First-principles data

DFT (LDA) run on AlFeNiTi [F-43m] finished: density of states within about 0.4 eV of the Fermi energy = 0.773 states/eV per atom, max. atomic spin moment ms = 0.000 μB
HSEsol run on GaSc3Zn2 (110) [P4/mmm], 9.3 Å film finished: E_vac − EF = 4.05 eV